Computed values

## As2Sb2SeTe5 in Cm
DFT-LDA results
calculated band gap: 0.00 eV